r2SCAN-D4/SMD//B3LYP-D4 predicts that the aqueous-phase reaction of HF plus H₃O⁺ with the titanium silicate model cluster TiF₃–OSi(OH)₃ that breaks the Ti–O bond (extra explicit H2O: 3, etchant: 1 mol/L, preassociated, pathway: metal binds incoming ligand first) (remark: this method missed its lab check; includes the metal's uptake of water; the metal may hold too few waters; forms with a further bridge, which can be much lower, were left out) has a Gibbs energy of the reactant complex relative to the separated reactants (25 °C) of -10.7 kJ/mol, a Gibbs energy of the first transition state relative to the separated reactants (Ti-F forms and H transfer, 25 °C) of 6.1 kJ/mol, a Gibbs energy of the first intermediate relative to the separated reactants (with the bond whole and a new group other than water on the metal, 25 °C) of -31.4 kJ/mol, a Gibbs energy of the second transition state relative to the separated reactants (H transfer, 25 °C) of -30.0 kJ/mol, a Gibbs energy of the second intermediate relative to the separated reactants (with the bond whole and a new group other than water on the metal, 25 °C) of -33.5 kJ/mol and a Gibbs energy of the third transition state relative to the separated reactants (Ti-O breaks, 25 °C) of -2.1 kJ/mol. PBE0-D3(BJ)/SMD//B3LYP-D4 predicts that aqueous H₂O₂/F⁻ oxidation of the Ge-Si bond in a GeH(SiH₃)₂-SiH₃ cluster representing SiGe (3 additional explicit water molecules, 1 M preassociated etchant, stepwise oxidation) (remark: this method missed its lab check; ωB97M-V's barriers for Ge and SiGe are far above those from measured etch rates) has a Gibbs energy barrier at 25 °C (largest rise from the reactants or any minimum reached first) of 89.8 kJ/mol and a log10 of the Eyring rate per bond in s⁻¹ (25 °C, 1 mol/L of preassociated etchant) of -2.9. TASK on r2SCAN geometries gives Br-doped wurtzite CdSe (P6₃mc) with Br on 2.78% of the Se sites (4.9×10²⁰ cm⁻³) (ordered doping with neutral centers, lattice parameters constrained to undoped r2SCAN+rVV10 values, excluding spin-orbit coupling) (remark: the same calculation in HSE06 missed its lab check) an optical effective mass along c (undoped host with as many electrons in rigid bands) of 0.311 m_e and an optical effective mass perpendicular to c (undoped host with as many electrons in rigid bands) of 0.357 m_e. PBEsol on HSE06 geometries predicts that an O vacancy (charge +2; 3.5 Å into the amorphous HfO2 from the SiO2/HfO2 interface nearest the channel's upper face; nearest its centre are O at 1.3 Å, Hf at 2.0 Å and Hf at 2.0 Å) in a stack of HfO2/SiO2 on Si(110) (remark: atoms' shifts narrowly missed their lab check; one small model of the interface; includes a wider rearrangement of the stack; atoms move off their sites; the defect has rebonded away from its first site) has an initial-state Hf 4f binding-energy shift caused by the defect (one atom 3.4 Å from the defect's centre) of 0.76 eV, an initial-state O 1s binding-energy shift caused by the defect (one atom 3.4 Å from the defect's centre) of 0.19 eV, an initial-state O 1s binding-energy shift caused by the defect (one atom 3.5 Å from the defect's centre, the lower in value of 2 sorts there) of 0.28 eV, an initial-state O 1s binding-energy shift caused by the defect (one atom 3.5 Å from the defect's centre, the higher in value of 2 sorts there) of 0.50 eV and an initial-state O 1s binding-energy shift caused by the defect (one atom 3.6 Å from the defect's centre) of 0.53 eV.